Computed values

P-3m1 Sm2O2S(0001) on F-43m GaAs(111)B / r²SCAN+rVV10 / work of separation W_sep: 1.07 J/m^2 / shortest interatomic distance across the interface: 1.81 Å / interfacial dipole shift: -0.639 eV
monoclinic ZrSe3(001) covered by monoclinic Y2MoO6(100) / r²SCAN+rVV10 / work of separation W_sep: 0.359 J/m^2 / shortest interatomic distance across the interface: 2.89 Å / interfacial dipole shift: 0.280 eV